Computed values

formula & symmetry & functional & remark & mixing energy relative to Bi$_2$OS$_2$ and Sc$_2$OS$_2$ in the P4/nmm structure [meV per atom] \\
\hline
tetragonal BiSc$_7$O$_4$S$_8$ & I4mm & DFT (LDA) & doubtful: it includes the strain energy of another functional's geometry & 50.03 \\